{"formula": "cubic Mn4CoNi3Al4Si4", "sg": "No. 215", "xc": "PET-OMat-S (machine-learned potential)", "V/N [Å3/atom]": 11.3}
{"formula": "2H-LiNbS2", "sg": "P63/mmc", "case": "(10-10) surface, 11.5 Å film", "xc": "PET-OMat-S (machine-learned potential)", "surface formation energy [J/m²]": 1.28}
{"formula": "chalcopyrite CdGeAs2", "case": "(110)-oriented surface, 4.2-Å-thick slab", "xc": "LDA", "remark": "doubtful: it includes the strain energy of another functional's geometry", "surface formation energy [J/m²]": 0.58}
{"formula": "trigonal NbSn2S6", "sg": "No. 164", "xc": "r²SCAN+D3(BJ)", "electronic density of states near the Fermi level (within about 0.4 eV) [states/eV per atom]": 0.227}
{"formula": "diamond cubic Si", "xc": "MEAM (force field)", "G_H [GPa]": 64.93, "E_VRH [GPa]": 159.9, "elastic stiffness c11 [GPa]": 163.5, "elastic stiffness c12 [GPa]": 67.06, "elastic stiffness c44 [GPa]": 79.24, "Hill-averaged Poisson ratio": 0.231, "experimental value": "shear modulus 66.2 GPa, Young's modulus 161 GPa (polycrystal, polysilicon), C11 165.77 GPa (diamond structure, 298 K), C12 63.9 GPa (diamond, 300 K), C44 79.59 GPa (diamond cubic, single crystal), Poisson's ratio 0.22 (polycrystal, polysilicon)"}
{"formula": "rhombohedral InSbSTe2", "sg": "No. 160", "case": "freestanding sheet, 2 ML", "xc": "PBE+D3(BJ)", "remark": "doubtful", "valence band maximum below the vacuum level [eV]": 5.27}
{"formula": "rhombohedral PtCoO2", "sg": "No. 166", "case": "(11-20)-oriented surface, 7.0-Å-thick slab", "xc": "PBEsol", "electronic density of states near the Fermi level (within about 0.2 eV) [states/eV per atom]": 0.552}
{"formula": "monoclinic Pb4HfSnSb2O13", "sg": "No. 8", "xc": "PBEsol0", "remark": "doubtful: it includes the strain energy of another functional's geometry", "mixing energy relative to Pb4Hf2Sb2O13 and Pb4Sn2Sb2O13 in the Imm2 structure [meV atom⁻¹]": 0.400}
{"formula": "monoclinic ordered Mg0.375Zn0.25Cd0.375S", "sg": "No. 6", "xc": "PBE", "remark": "doubtful: it includes the strain energy of another functional's geometry", "mixing energy relative to Mg3Zn5S8 and Mg3Cd5S8 in the Pm structure [meV atom⁻¹]": 5.908}
{"formula": "rocksalt ZrC", "case": "(001)-oriented surface, 14.1-Å-thick slab", "xc": "WC", "remark": "doubtful: it includes the strain energy of another functional's geometry", "surface formation energy [J/m²]": 1.83, "experimental value": "ZrC (Fm-3m): mean surface energy 0.9 J/m²"}
{"formula": "sulvanite Cu3NbS4", "case": "Cl-on-S substitution, 12.5% Cl doping", "xc": "HSE06+D3(BJ)", "calculated widest band gap in the vicinity of the Fermi level [eV]": 1.538, "calculated ε(lowest unoccupied) − ε(highest occupied) [eV]": 0.000}
{"formula": "double perovskite Ba2ZnMoO6", "case": "(110)-oriented surface, 5.8-Å-thick slab", "xc": "PBEsol", "calculated minimum direct band gap [eV]": 2.332}
{"formula": "hexagonal NbWSe2Te2", "sg": "No. 187", "xc": "r²SCAN+rVV10", "remark": "doubtful", "electronic density of states near the Fermi level (within about 0.4 eV) [states/eV per atom]": 0.478}
{"formula": "hexagonal ZrWS4", "sg": "No. 187", "case": "vanadium-on-Zr substitution, substitution level 1/4", "xc": "LDA", "electronic density of states near the Fermi level (within about 0.4 eV) [states/eV per atom]": 0.283, "spin polarisation near the Fermi level [%]": 19.89, "net magnetic moment of the simulation cell (spin only) [Bohr magnetons]": 1.017, "maximum site-projected spin moment [Bohr magnetons]": 0.684}
{"formula": "MgIn2Sn", "sg": "Cmmm", "xc": "PBE", "avg. distance from Mg to its 12 NNs [Å]": 3.319}
{"formula": "ScAlN2", "sg": "P-6m2", "case": "neutral N vacancy (next to 2 Al and 3 Sc), 48-atom cell, from the pure elements", "xc": "LDA", "E_f [eV]": 4.14}
{"formula": "ordered NbMo0.5W0.5Se4", "case": "freestanding sheet", "xc": "PBEsol", "formation enthalpy [eV atom⁻¹]": -0.74}
{"formula": "AuPTeI", "sg": "Pmc21", "xc": "rVV10", "remark": "doubtful: it includes the strain energy of another functional's geometry", "formation enthalpy [eV atom⁻¹]": -0.04}
{"formula": "CoTe", "sg": "P63/mmc", "case": "(11-20) surface, 3.9 Å film", "xc": "PBE", "avg. NN distance r_NN [Å]": 2.519, "geometric slab thickness excluding atomic radii [Å]": 2.592, "shortest interatomic distance [Å]": 2.519}
{"formula": "hexagonal InS", "sg": "No. 194", "xc": "PET-OMAD-S (machine-learned potential)", "remark": "doubtful: it includes the strain energy of another functional's geometry", "formation enthalpy [eV atom⁻¹]": -0.53, "experimental value": "InS (Pnnm): formation enthalpy -138.1 kJ/mol (298.15 K)"}
{"formula": "cubic CaMgGe", "sg": "No. 216", "case": "(110)-oriented surface, 9.6-Å-thick slab", "xc": "PBE", "avg. NN distance r_NN [Å]": 2.844, "geometric slab thickness excluding atomic radii [Å]": 7.611, "shortest interatomic distance [Å]": 2.781}
{"formula": "ZnAl2S4", "sg": "R3m", "case": "sheet, 1 layer", "xc": "PBE+D3(BJ)", "remark": "doubtful", "WF [eV]": 3.21}
{"formula": "monoclinic MgZn2O3", "sg": "No. 12", "case": "(100)-oriented surface, 8.9-Å-thick slab", "xc": "LDA", "avg. NN distance r_NN [Å]": 2.012, "geometric slab thickness excluding atomic radii [Å]": 7.388, "shortest interatomic distance [Å]": 1.987}
{"formula": "orthorhombic Co2PtCu", "sg": "No. 47", "case": "(110)-oriented surface, 4.2-Å-thick slab", "xc": "PBEsol", "surface formation energy [J/m²]": 1.97}